Calculated properties

We ran r2SCAN+rVV10 on NH adsorbed on hydroxylated monoclinic HfO2(-111), with 2.3 terminal OH and 2.3 bridging OH per nm² (coverage 0.76 per nm², intact) and found that its minimum N-Hf distance between adsorbate N and surface Hf is 2.16 angstrom, its minimum N-O distance between adsorbate N and surface O is 1.48 angstrom and its largest change in N-H bond length on adsorption is -0.024 angstrom. We ran rev-vdW-DF2 on adsorbed CH3N(CH3)NH on Hf/N-terminated HfN(100) (remark: the program warned about an electronic state) and found that its nearest surface Hf distance from adsorbate N is 2.15 angstrom, its carbon–nitrogen bond length in the adsorbate is 1.48 angstrom and its intra-adsorbate N–N bond length is 1.45 angstrom. We ran rev-vdW-DF2 on SiIN(CH3)2 adsorbed on Si-terminated HfSi(210) (axes b < c < a) (remark: some starts fell apart, so it may be short-lived) and found that its nearest surface Hf distance from adsorbate N is 2.43 angstrom, its nearest surface Hf distance from adsorbate Si is 2.55 angstrom, its minimum Si-Si bond length between adsorbate and surface is 2.75 angstrom, its nearest surface Hf distance from adsorbate I is 3.02 angstrom, its length of the longest C-N bond within the adsorbed species is 1.49 angstrom and its nitrogen–silicon bond length in the adsorbate is 1.85 angstrom.